amorphous Al$_{2}$O$_{3}$ with 7.2 OH/nm², reaction [C2F3O2]* + MoO2Cl2 → Cl* + [C2F3O2]MoO2Cl* at a full inhibitor layer of CF3COOH (bound by CF3COOH + OH* → C2O2F3* + H2O; 3.6 per nm²), supercell area 1.11 nm², p$_{gas}$ = 10 Pa by transition-state theory on rev-vdW-DF2//r2SCAN+rVV10 (remark: not checked against measurements; a chelated product may be lower; one patch of a glass that a learned potential made; other bonds change too; the product can fall back, so it assumes a further step that takes 1 s; the slab has a lower form; with estimated vibrations) -> log10 of the net rate per site in s⁻¹ at 250 °C, ignoring competing reactions -18.6, log10 of the net rate per site in s⁻¹ at 400 °C, ignoring competing reactions -17.5, log10 of the net rate per site in s⁻¹ at 550 °C, ignoring competing reactions -16.8
amorphous Si3N4 with 4.3 NH2 and 4.3 NH per nm², reaction Mo(CO)6 → MoC6O6(NH2)* (in which the surface's Si-N bond parts, with what it took from the surface in brackets) at a full inhibitor layer of butanal (bound by butanal → C4H8O*; 0.9 per nm²), 1.16 nm² cell, gas at 10 Pa by transition-state theory on HSE06-D3(BJ)//r2SCAN+rVV10 (remark: not checked against measurements; from a constrained structure, not a true saddle; its edge-sharing tetrahedra may be unusually reactive; one patch of a glass that a learned potential made; the product can fall back, so it assumes a further step that takes 1 s; the slab has a lower form; with estimated vibrations) -> log10 of the net rate per site in s⁻¹ at 150 °C, ignoring competing reactions -10.3, log10 of the net rate per site in s⁻¹ at 250 °C, ignoring competing reactions -8.5, log10 of the net rate per site in s⁻¹ at 350 °C, ignoring competing reactions -8.4
amorphous MoO$_{3}$ with 4.1 OH/nm² (model of the native oxide on Mo), reaction Hf(NMe2)4 → Hf(NMe2)3* + NMe2* (Hf(NMe2)4 = tetrakis(dimethylamido)hafnium), supercell area 1.46 nm², p$_{gas}$ = 10 Pa by transition-state theory on HSE06-D3(BJ)//r2SCAN+rVV10 (remark: r2SCAN+rVV10 missed its lab check on sticking probabilities; a structure isn't fully relaxed; an electron probably moves on adsorption; crowded by its periodic images; from a constrained structure, not a true saddle; its electronic state is in doubt; one patch of a glass that a learned potential made; with estimated vibrations) -> log10 of the net rate per site in s⁻¹ at 150 °C, ignoring competing reactions -3.5, log10 of the net rate per site in s⁻¹ at 250 °C, ignoring competing reactions -0.4, log10 of the net rate per site in s⁻¹ at 350 °C, ignoring competing reactions 1.5, log10 of the net rate per site in s⁻¹ at 450 °C, ignoring competing reactions 1.2
bare W(110) slab, reaction HfCp(NMe2)3 → C11H22HfN3* + H* (by C-H scission; HfCp(NMe2)3 = (cyclopentadienyl)tris(dimethylamido)hafnium) at a full inhibitor layer of hexafluoroacetylacetone (enol) (bound by Hhfac → C5HO2F6* + ½ H2; 2.0 per nm²), supercell area 1.48 nm², p$_{gas}$ = 10 Pa by transition-state theory on rev-vdW-DF2//r2SCAN+rVV10 (remark: not checked against measurements; a product has no bond to the surface, and might desorb; assumes that the H is carried off; with estimated vibrations) -> log10 of the net rate per site in s⁻¹ at 150 °C, ignoring competing reactions -2.5, log10 of the net rate per site in s⁻¹ at 250 °C, ignoring competing reactions -3.4, log10 of the net rate per site in s⁻¹ at 350 °C, ignoring competing reactions -4.0